Simulation summary

At the TASK level, the (001) surface of AlBiS2 (P2/c) (11.8 Å film) (remark: doubtful) shows a work function φ of 4.26 eV.
At the OFR2 level, MgRh2Si (Fm-3m) shows a density of states within about 0.4 eV of the Fermi energy of 0.364 states/eV per atom.
According to r2SCAN, a neutral O vacancy (site 1 of 3) in WTi3O8 (C2/m) (36-atom cell) has a density of states within about 0.4 eV of the Fermi energy of 0.310 states/eV per atom, a spin polarization around the Fermi energy of 24.20 %, a net spin magnetic moment per cell of 1.964 μ_B and a largest local spin magnetic moment μ_spin of 0.458 μ_B.
At the PBEsol+SOC level, the (110) surface of CoPtCu2 (P4mm) (3.8 Å film) shows a density of states within about 0.2 eV of the Fermi energy of 0.996 states/eV per atom, a largest local spin magnetic moment μ_spin of 1.897 μ_B and a largest orbital moment magnitude on any atom of 0.084 μ_B.
At the HISS level, the Sc2Zn2O5 (10-10) surface (P-3m1) (film thickness 8.3 Å) shows an E_vac − E_VBM of 7.40 eV.
According to optB88-vdW, a Hg_In center in pyrochlore indium germanate (on 1 of 8 sublattice sites) has a calculated maximum bandgap in the neighbourhood of the Fermi energy of 1.173 eV and a calculated E_LUMO − E_HOMO of 0.000 eV. In experiments on undoped In2Ge2O7 (C2/m), the band gap is 4.43 eV.
At the rVV10 level, AsP5Te6 (Cm) (remark: doubtful: the cells may differ in a second way, such as a distortion that only some of them made, so their differences needn't come from the stated change) shows a density of states within about 0.4 eV of the Fermi energy of 0.216 states/eV per atom.
According to HSE06, a neutral V_Se center in InSeS (P21/c) (24-site supercell) has a calculated maximum bandgap in the neighbourhood of the Fermi energy of 1.768 eV and a calculated E_LUMO − E_HOMO of 1.768 eV.
At the PBEsol level, CsClF2 (C2/m) shows an E_form of -1.76 eV per atom.
According to HSE06, a neutral Pd_In center in PdAu2In (I-4m2) (32-site supercell, all Δμ = 0 relative to the elemental phases) (remark: doubtful: it includes the strain energy of another functional's geometry) has an energy of formation of 0.39 eV.
At the BEEF-vdW level, a film, in (110) orientation, of K2NaZnF6 (t ≈ 9 Å, outermost F atoms replaced with Cl) shows a density of states within about 0.2 eV of the Fermi energy of 0.122 states/eV per atom.
According to optB88-vdW, NbO (Pm-3m) has a density of states within about 0.4 eV of the Fermi energy of 0.413 states/eV per atom.
At the WC level, Ni8P (I4/mmm) (remark: doubtful: it includes the strain energy of another functional's geometry) shows an E_form of -0.15 eV per atom.
At the PBEsol level, Ga substituting for In (14-fold site) in SrCaLa2In4 (R-3m) (1 in 16) shows a density of states within about 0.4 eV of the Fermi energy of 0.698 states/eV per atom.
At the HSE03 level, the (001) surface of SrSeO4 (I41/a) (9.1 Å film) shows an E_vac − E_VBM of 8.29 eV.
At the HSE06 level, a (110) film of TiRu2Ni3Al4 (about 8 Å thick) shows a density of states within about 0.2 eV of the Fermi energy of 0.315 states/eV per atom.
At the HSE06 level, the YTiF6 (001) surface (Fm-3m) (film thickness 4.1 Å) shows an E_vac − E_VBM of 5.34 eV.
According to vdW-DF-cx, CaScSb (I4/mmm) (remark: doubtful: it includes the strain energy of another functional's geometry) has an E_form of -0.90 eV per atom.
According to rev-vdW-DF2, the AuAg (100) surface (Pmma) (film thickness 11.9 Å) has a work function φ of 5.11 eV.
According to PBEsol, a neutral V_Y center in La5Y3S8 (R-3m) (32-site supercell, all Δμ = 0 relative to the elemental phases) has an energy of formation of 2.51 eV.
At the r2SCAN level, Ga3Al5P8 (Amm2) shows a lattice parameter a of 3.868 Å, a length of lattice vector b of 7.736 Å and a lattice constant c of 21.87 Å.
At the PET-OMat-S (machine-learned potential) level, Cu4In2Al2S6TeSe (P1) shows a cell volume per atom of 21.6 A^3/atom.
According to PBEsol, a Ta_V center (10-fold site) in VNi (Pnma) (on 1 of 16 sublattice sites) has a density of states within about 0.4 eV of the Fermi energy of 1.020 states/eV per atom.
At the DD-r2SCANH level, an As_S center (site 3 of 4) in RbNbS3 (Cm) (on 1 of 18 sublattice sites) (remark: doubtful) shows a calculated maximum bandgap in the neighbourhood of the Fermi energy of 1.273 eV.
According to BEEF-vdW, a neutral Pt_Zn center (5-fold site) in Sr2PtZn3Ga4 (P-4m2) (30-site supercell) has a density of states within about 0.4 eV of the Fermi energy of 0.438 states/eV per atom.
According to PET-MAD-S 1.6 (machine-learned potential), Ag3Cu2Al3 (R3m) has a single-crystal elastic constant C44 of 38.68 GPa, a Poisson's ratio ν_H in the Hill approximation of 0.318, a polycrystalline longitudinal elastic wave velocity v_l of 4.606 km/s, an isotropic aggregate V_S of 2.378 km/s and a Debye temperature from elastic constants of 318.8 K.
According to HSE06, an ultrathin sheet of PdGeS3 (remark: doubtful: this method may have relaxed the cell to another structure than the given one) has an E_vac − E_VBM of 7.13 eV.
According to rev-vdW-DF2, an ultrathin sheet of SrPbZn2O2S2 (P3m1) (1 layer thick) has a cleavage energy of 1.86 J m⁻².
At the PBEsol level, K2Pd3Se4 (Fmmm) shows a calculated direct gap E_g,dir of 0.693 eV.
At the HSE06 level, Hf2Zn2Ga (Cmmm) shows a density of states within about 0.2 eV of the Fermi energy of 0.322 states/eV per atom.
At the HSE06 level, the (100) surface of LaRh2Si2 (I4/mmm) (8.2 Å film) shows a work function φ of 4.06 eV.
According to PBEsol, the Al2GaB3N6 (10-10) surface (P31m) (film thickness 4.3 Å) has a γ_surf of 1.56 J m⁻².